tetragonal Sr2CuO4 (001) surface (I4/mmm), 12.1 Å film by LDA (remark: doubtful) => average DOS within approximately ±0.2 eV of the Fermi level 0.393 states/eV per atom
MnFePtCo (P4mm), (110) surface, 8.2 Å film by PBE (remark: doubtful) => average DOS within approximately ±0.2 eV of the Fermi level 0.593 states/eV per atom
hcp Zn (0001) surface, 7.4 Å film by PBE+D3(BJ) => average DOS within approximately ±0.2 eV of the Fermi level 0.197 states/eV per atom
Co2NiSi6 (I4/mmm), (100) surface, 3.8 Å film by LDA (remark: doubtful: the cell's symmetry or starting geometry may have kept it from a lower structure) => average DOS within approximately ±0.2 eV of the Fermi level 0.482 states/eV per atom
trigonal PtNiCuAl2 (11-20) surface (P3m1), 6.1 Å film by PBE => average DOS within approximately ±0.2 eV of the Fermi level 0.454 states/eV per atom
rhombohedral W4Re (0001) surface (R-3m), 13.6 Å film by PBEsol => average DOS within approximately ±0.2 eV of the Fermi level 0.557 states/eV per atom
trigonal SnGe4Si (P3m1) by PBE (remark: doubtful) => average DOS within approximately ±0.2 eV of the Fermi level 0.055 states/eV per atom
tetragonal Cu2TlSe2 (I4/mmm) by BLYP => average DOS within approximately ±0.2 eV of the Fermi level 0.458 states/eV per atom
trigonal VSe2 (P-3m1), nanosheet, 2 layers by PBE+D3(BJ) => average DOS within approximately ±0.2 eV of the Fermi level 0.642 states/eV per atom, spin polarisation near the Fermi level -8.06 %, maximum local spin moment 0.439 Bohr magnetons
orthorhombic HfTa2C3 (010) surface (Immm), 4.5 Å film by PBEsol => average DOS within approximately ±0.2 eV of the Fermi level 0.407 states/eV per atom
orthorhombic PtPdSi2 (010) surface (Pmn2_1), 5.5 Å film by r²SCAN (remark: doubtful) => average DOS within approximately ±0.2 eV of the Fermi level 0.568 states/eV per atom
AuIn2 (P4/nmm), (100) surface, 7.1 Å film by r²SCAN+rVV10 => average DOS within approximately ±0.2 eV of the Fermi level 0.404 states/eV per atom
PdAs2 (Pa-3), (001) surface, 12.0 Å film by PBEsol => average DOS within approximately ±0.2 eV of the Fermi level 0.267 states/eV per atom
PbBi (Fm-3m), (001) surface, 9.6 Å film by WC (remark: doubtful) => average DOS within approximately ±0.2 eV of the Fermi level 0.743 states/eV per atom
trigonal MnFe2Co (11-20) surface (P3m1), 3.7 Å film by PBEsol (remark: doubtful: the cells may differ in a second way, such as a distortion that only some of them made, so their differences needn't come from the stated change) => average DOS within approximately ±0.2 eV of the Fermi level 2.309 states/eV per atom
ullmannite-type NiSbSe (001) surface, 6.0 Å film by WC => average DOS within approximately ±0.2 eV of the Fermi level 0.742 states/eV per atom
MoSi2, (100)-oriented slab, about 8 Å thick by PBE => average DOS within approximately ±0.2 eV of the Fermi level 0.573 states/eV per atom
trigonal NiCdSn2 (P-3m1) by PBE => average DOS within approximately ±0.2 eV of the Fermi level 0.404 states/eV per atom, mean carrier speed at the Fermi energy 8.371 10⁵ m/s
fluorite-type AuGa2 by PBE+D3 => average DOS within approximately ±0.2 eV of the Fermi level 0.325 states/eV per atom, mean carrier speed at the Fermi energy 11.25 10⁵ m/s
L12 HfAl3 (111) surface, 7.0 Å film by r²SCAN => average DOS within approximately ±0.2 eV of the Fermi level 0.426 states/eV per atom
orthorhombic FeCoPt2 (110) surface (Pmmm), 4.3 Å film by BLYP => average DOS within approximately ±0.2 eV of the Fermi level 1.060 states/eV per atom, spin polarisation near the Fermi level -55.92 %, maximum local spin moment 3.124 Bohr magnetons
monoclinic PdNiSi2 (001) surface (P2_1), 9.3 Å film by PBEsol => average DOS within approximately ±0.2 eV of the Fermi level 0.338 states/eV per atom
TaNb (Pm-3m), (110) surface, 13.9 Å film by LDA => average DOS within approximately ±0.2 eV of the Fermi level 1.306 states/eV per atom
pyrite-type PdSe2 (010) surface, 6.3 Å film by LDA => average DOS within approximately ±0.2 eV of the Fermi level 0.265 states/eV per atom